{"formula": "SiH", "sg": "P-3m1", "xc": "rev-vdW-DF2", "bulk modulus [GPa]": 25}